DFT results

Lu at the Hf position next to Al at the Hf position in m-hafnia was studied in HSE (remark: the host may rearrange around Al_Hf–Lu_Hf(0)), where its binding energy of the complex (neutral defects, positive = bound) equals 1.25 eV.